Ba₃SrTc₂N₆ (P-3m1) was studied in r²SCAN, where its energy above hull equals 8 meV/atom, its cohesive energy equals 4.93 eV/atom and its density equals 5.03 g/cm³.
Nb3AuSn (P21/m) was studied in r²SCAN, where its volume equals 18.5 Å³/atom.
CsRbGd₂S₄ (P-6m2) was studied in r²SCAN+rVV10, where its mean Bader basin volume (Cs) equals 35.2 Å³, its mean Bader basin volume (Rb) equals 27.5 Å³, its mean Bader basin volume (Gd) equals 16.9 Å³ and its mean Bader basin volume (S) equals 32.6 Å³.
U₄Re₇Si₆ (Im-3m) was studied in r²SCAN, where its sizes of spin moments (with spin-orbit coupling, U) equals 0.51 μB and its net spin moment (with spin-orbit coupling) equals 1.84 μB per formula unit.
Within r²SCAN, MgNi₂In₄ (R-3m) is found to have a permittivity at 633 nm (ε1) of -6.5 and a permittivity at 633 nm (ε2) of 13.
CaCe(CO3)2F (C2/c) was studied in r²SCAN+U, where its electron density of states mass equals 25 m_e, its effective density of conduction states at 300 K equals 3.2e+21 per cm³, its distance to the next conduction band of its spin equals 0.00 eV, its distance to the conduction bottom of the other spin equals 0.85 eV, its hole density of states mass equals 25 m_e and its effective density of valence states at 300 K equals 3.1e+21 per cm³.
Within r²SCAN, RuIn₂ (P4/mmm) is found to have a calculated band gap of 0.00 eV.
Ba₂(H₂PO₃)₂(C₂O₄) (C2/c) was studied in r²SCAN+rVV10, where its gap slope with pressure equals -14.5 meV/GPa, its calculated gap slope with log volume equals 0.75 eV, its calculated least direct gap slope with log volume equals 0.50 eV and its hydrostatic bulk modulus equals 51.5 GPa.
Within r²SCAN, Ba₃Ga₅ (Cmcm) is found to have an absorption of a small sphere in water (400 to 700 nm) of 14 μm²/μm³ and an absorption of a small sphere in water (700 to 1350 nm) of 6.0 μm²/μm³.
Recoil-free γ-ray resonance absorption by tin-119 in AuSnSe₂ (R-3m) was studied in r²SCAN, where its isomer shift against CaSnO3 or SnO2 (Sn) equals 2.85 mm/s, its quadrupole splitting (Sn) equals -0.03 mm/s, its field gradient Vzz (Sn) equals 0.31 ×10²¹ V/m² and its field gradient's asymmetry (Sn) equals 0.00.
Zr₂Nb₃Ga₄ (P2₁/c) was studied in r²SCAN, where its field gradient Vzz (Zr) equals -3.11 ×10²¹ V/m², its field gradient's asymmetry (Zr) equals 0.78, its quadrupole coupling size (Zr) equals 13.2 MHz and its highest NQR line (Zr) equals 3.63 MHz.
Within r²SCAN+rVV10, C₂H₅N₄O₃PZn (C2/c) is found to have a nearest neighbours (N–H) of 1.01 Å, a nearest neighbours (C–N) of 1.17 Å, a nearest neighbours (P–H) of 1.40 Å, a nearest neighbours (P–O) of 1.52 Å and a nearest neighbours (Zn–O) of 1.92 Å.
Within r²SCAN, recoil-free γ-ray resonance absorption by antimony-121 in Ta₆InSb (Pm-3) is found to have an isomer shift against InSb (Sb) of 3.62 mm/s and a quadrupole coupling (Sb) of 0.00 mm/s.
C₇H₁₄O₆ (C2) was studied in r²SCAN+rVV10, where its mean Bader charge (C) equals 0.58 e, its mean Bader charge (H) equals 0.21 e and its mean Bader charge (O) equals -1.17 e.
Within r²SCAN, Cu₄Se₃Br (Pmn2₁) is found to have a states at the Fermi level per eV per atom of its element (Cu 3d) of 0.51, a states at the Fermi level per eV per atom of its element (Se 4p) of 0.90 and a states at the Fermi level per eV per atom of its element (Br 4p) of 0.21.
SrLa₃Mg₄ (Pmmm) was studied in r²SCAN, where its elastic constant (C11) equals 40.1 GPa, its elastic constant (C12) equals 25.5 GPa, its elastic constant (C13) equals 25.4 GPa, its elastic constant (C22) equals 64.3 GPa, its elastic constant (C23) equals 1.3 GPa and its elastic constant (C33) equals 64.8 GPa.